formula	symmetry	system	theory	average volume per atom [Å³/atom]
In3GaSe2S2	P3m1	(0001) biaxial strain, ε = -2.4%	PET-OMat-S+D3(BJ) (machine-learned potential)	25.8
NiCoPt2	Cmmm	(010) biaxial strain, ε = +1%	MACE-MPA-0 (machine-learned potential)	13.6